Simulation summary

Crystal; Space group; Functional; Result; measured
lutetium digermanate; P-1; r²SCAN; "nearest neighbours (Ge–O) 1.72 Å; nearest neighbours (Lu–O) 2.16 Å"; -
FrNiNbO2F4; C2; r2SCAN+U; "energy above hull 0.0 meV/atom; density 5.48 g/cm³; formation energy with spin-orbit coupling -2.874 eV/atom"; -
FeNi; I41/amd; r2SCAN with spin–orbit coupling; "magnetic anisotropy constant -1.14 MJ/m³; magnetic anisotropy energy -0.080 meV per magnetic atom; spin magnetisation 1.90 T"; "FeNi (L1_0, P4/mmm): magnetic anisotropy constant 1.3 MJ/m³ (uniaxial Ku, partially ordered, order parameter 0.4); FeNi (fcc, Fm-3m): saturation magnetisation 1.6 T"
Li3Ce2USe6; C2/m; r²SCAN; "cohesive energy 4.59 eV/atom; density 5.56 g/cm³; formation energy with spin-orbit coupling -1.799 eV/atom"; -
Ce2SiO4Te; Pbcm; r2SCAN+U; "nearest neighbours (Si–O) 1.63 Å; nearest neighbours (Ce–O) 2.50 Å; nearest neighbours (Ce–Te) 3.22 Å"; -
SmCdTl; P63/mmc; r²SCAN; states at the Fermi level 0.53 per eV per atom; -
Ba2AuSn3; Fmmm; r²SCAN; "reflectance (450 nm) 39 %; reflectance (550 nm) 45 %; reflectance (633 nm) 48 %; reflectance (650 nm) 48 %"; -
PtTe2S6; C2/m; r2SCAN+rVV10; "energy above hull 68 meV/atom; cohesive energy 3.37 eV/atom; density 4.96 g/cm³; formation energy with spin-orbit coupling -0.073 eV/atom"; -